When near-interface H interstitial in GeO2/Ge(110) (0.9 Å into the amorphous GeO2 from interface 2, bonded to 1 O at charge +1, bonded to 1 O at charge -1) is calculated with TASK (remark: one site in one model; a metastable level in HSE06; the H stays a proton, with its electrons on the stack's own atoms; the same calculation in HSE06 missed its lab check), the +1/0 trap level above the germanium valence band edge is 0.61 eV.